r2SCAN+rVV10 predicts that DyNd2S6Tl3 (C2/m) (remark: 4f levels left out) has a calculated minimum direct band gap of 2.27 eV, a calculated fundamental gap including spin–orbit effects of 1.75 eV and a calculated min. direct gap (incl. SOC) of 2.10 eV. r2SCAN+rVV10 gives C6H3Ag2ClO4S (P2_1/c) an electric field gradient V_zz at S of -2.25 ×10²¹ V/m², an EFG asymmetry (S) of 0.68, a size of the S NMR quadrupolar coupling C_Q of 3.78 MHz, a highest pure quadrupole resonance frequency of sulfur of 2.03 MHz, an electric field gradient V_zz at Cl of 35.2 ×10²¹ V/m² and an EFG asymmetry (Cl) of 0.08. HSE06 gives Rb4SeTe (P4/mmm) a calculated band gap of 2.7 eV. r2SCAN gives Ni10ScSr (Pmmm) a size of the Sc NMR quadrupolar coupling C_Q of 20.4 MHz and a highest pure quadrupole resonance frequency of scandium of 4.36 MHz. r2SCAN gives inverse Heusler InMn2Ni a cell volume per atom of 15 Å³/atom. r2SCAN gives Cl3H2Rb (C2/c) an a-axis hole effective mass of 2.0 m₀, a hole mass along the b-axis of 4.0 m₀ and a hole effective mass perpendicular to the ab plane of 30 m₀. r2SCAN gives AlFeHf2 (P4/mmm) a Hf 5d orbital occupancy per atom of 3.2, a normalized first moment of the occupied Hf 5d projected density of states about E_F of -2.44 eV, a Fe 3d orbital occupancy per atom of 6.8, a normalized first moment of the occupied Fe 3d projected density of states about E_F of -1.99 eV, an Al 3p orbital occupancy per atom of 2.4 and a normalized first moment of the occupied Al 3p projected density of states about E_F of -3.07 eV. r2SCAN gives Ge3Nb3Sc2 (Amm2) an ω_p of 2.01 eV, a Fermi-surface rms average of v_F of 2.55 ×10⁵ m/s, a ρ·λ of 36.2 ×10⁻¹⁶ Ω m², a lowest Drude plasma frequency of 1.40 eV, a plasma frequency along the direction where it is highest of 2.73 eV and a product of bulk resistivity and mean free path (ρ_0λ) along the optimal axis of 23.0 ×10⁻¹⁶ Ω m². r2SCAN gives BaCaIn2Mg2 (P-3m1) (remark: metallic, and in good metals electrons carry most of the heat) an electronic thermal conductivity LσT at 300 K (Wiedemann–Franz) of 18 W/m-K, a Pugh ratio (K/G) of 1.36, a speed of sound (longitudinal) of 3.98 km s⁻¹, a shear sound velocity of 2.43 km s⁻¹, an average sound velocity of 2.68 km s⁻¹, a Debye characteristic temperature of 253 K and a κ_L,min of 0.49 W/m-K. r2SCAN predicts that LaPd (Cmcm) has a La-5d N(E_F) per eV per La atom of 0.91, a La-4f N(E_F) per eV per La atom of 0.089 and a Pd-4d N(E_F) per eV per Pd atom of 0.098. r2SCAN shifted to the HSE06 gap gives O12Y4Zr3 (P1) a lowest photon energy with direct absorption coefficient α_dir ≥ 1 μm⁻¹ of 6.09 eV, a calculated E_onset − E_g of 0.14 eV, a lowest photon energy with direct absorption coefficient α_dir ≥ 10 μm⁻¹ of 6.18 eV, an α_direct at λ = 589 nm of 0.00 per μm and a photovoltaic efficiency limit of a 0.5 μm film from direct optical transitions of 0.0 %. r2SCAN predicts that CuMg2Pt5 (I4/mmm) has an imaginary part of the interband dielectric function at 3 eV of 11 and an imaginary part of the interband dielectric function at 5 eV of 5.5.